DFT results

When the (0 1 1) facet of open-framework silicon (Si24) (top layer Si, then Si and Si) is calculated with r2SCAN, the isotropic surface stress f (tensile positive) is -0.3 N/m.
When FeMnGe(0 1 0) (Pmmn, orthorhombic) (top layer FeMnGe, then FeMnGe) is calculated with r2SCAN, the isotropic surface stress f (tensile positive) is 1.2 N/m.